Simulation summary

Co9Cu5 (P3m1)
functional: DFT (PBEsol)
density of states within about 0.4 eV of the Fermi level: 0.884 states/eV per atom
spin polarisation near the Fermi level: -53.47 %
largest spin moment on one atom: 1.639 μB

TaWMoS6 (P3m1), Te_S (site 4 of 6), 1 in 24
functional: rVV10
density of states within about 0.4 eV of the Fermi level: 0.261 states/eV per atom

NiAs-type SnCu (P63/mmc), neutral Sn-on-Cu antisite, 32-atom cell
functional: DFT (LDA)
density of states within about 0.4 eV of the Fermi level: 0.369 states/eV per atom

ordered Sn0.25Ge0.625Si0.125 (R3m), Bi_Sn (next to 4 Ge), 12.5% Bi
functional: DFT (r2SCAN)
density of states within about 0.4 eV of the Fermi level: 0.114 states/eV per atom

β-NiAl, Ga_Al, 6.25% Ga
functional: DFT (r2SCAN)
density of states within about 0.4 eV of the Fermi level: 0.419 states/eV per atom

Hf4C3N (R-3m), Zr_Hf (next to 6 C), under -0.5% of biaxial strain in the (0001) plane ({111} on the underlying cubic axes), 25% Zr
functional: DFT (PBE)
density of states within about 0.4 eV of the Fermi level: 0.157 states/eV per atom

Pt3SSe5 (P3m1)
functional: GFN1-xTB (tight binding)
density of states within about 0.4 eV of the Fermi level: 0.324 states/eV per atom

Mo3ReS7Te (P3m1), neutral Re-on-Mo antisite (site 1 of 3), 36-atom cell
functional: DFT (LDA)
density of states within about 0.4 eV of the Fermi level: 0.367 states/eV per atom

RuRhAl2 (P4/mmm)
functional: r2SCAN+rVV10
density of states within about 0.4 eV of the Fermi level: 0.370 states/eV per atom

PtPdSi (Amm2)
functional: DFT (PBE)
density of states within about 0.4 eV of the Fermi level: 0.208 states/eV per atom

TaMoN2 (P-6m2), neutral Ta_Mo, 36-atom cell
functional: DFT (PBE)
density of states within about 0.4 eV of the Fermi level: 0.403 states/eV per atom

Pt3S2Se4 (P-3m1), neutral V_Se (site 2 of 2), 36-atom cell
functional: r2SCAN+D3(BJ)-ATM
density of states within about 0.4 eV of the Fermi level: 0.218 states/eV per atom